Computed values

nickel(II) chromite (NiCr2O4) (space group Imma)
functional: r2SCAN+U
remark: the magnetic order is undecided
magnetic moment: 0.00 μB per atom
experimental value: NiCr2O4 (spinel, Fd-3m): saturation moment per atom 0.0471 μB (4 K)

FeGe2N4 (space group I-42d)
functional: r2SCAN meta-GGA
formation energy: 0.13 eV per atom

Cs8Cu7Br16 (space group Immm)
functional: r2SCAN meta-GGA
volume: 39.1 Å³ per atom

AgHg(SeO4)2 (space group P-1)
functional: r2SCAN meta-GGA
calculated least direct gap: 0.90 eV

Li8Sb2O9 (space group C2/m)
functional: r2SCAN meta-GGA
formation energy: -2.01 eV per atom

vanadium(III) oxyfluoride (VOF) (space group P42/m)
functional: DFT (PBE)
magnetic moment: 0.67 μB per atom

KMn4AsSe3 (space group I4mm)
functional: r2SCAN+rVV10
largest atomic moment: 4.03 μB
magnetisation: 0.00 T
size of the spin polarisation at Fermi level: 0.0 %
lead of parallel spins over the best other order: -371.9 meV per magnetic atom

GdFeB4 (space group Cmmm)
functional: r2SCAN meta-GGA
formation energy: -0.54 eV per atom

Na2Mg3Cl8 (space group R-3m)
functional: r2SCAN meta-GGA
magnetic moment: 0.00 μB per atom

potassium metaaluminate (KAlO2) (space group I-42d), ion: K, by: vacancy
functional: the learned potential PET-MAD (on structures that it relaxed and DFT didn't)
migration barrier for K by vacancies, by a learned potential: 0.11 eV
migration barrier for K by vacancies in all three directions, by a learned potential: 0.11 eV

LaMg2FeH8 (space group P-3m1)
functional: r2SCAN meta-GGA
volume: 9.1 Å³ per atom

Cr2MnC2 (space group Pnma)
functional: DFT (PBE)
bulk modulus: 332 GPa

NbCoB2 (space group Pnma)
functional: r2SCAN meta-GGA
largest atomic moment: 1.12 μB
magnetisation: 0.00 T
size of the spin polarisation at Fermi level: 0.0 %
lead of parallel spins over the best other order: -18 meV per magnetic atom

Cs3LiPb4 (space group Cmcm)
functional: DFT (PBE)
formation energy: -0.20 eV per atom

LaCuSn (space group P63/mmc)
functional: r2SCAN meta-GGA
magnetic moment: 0.00 μB per atom

Li3Ga2H8(BH4) (space group P1)
functional: r2SCAN meta-GGA
magnetic moment: 0.00 μB per atom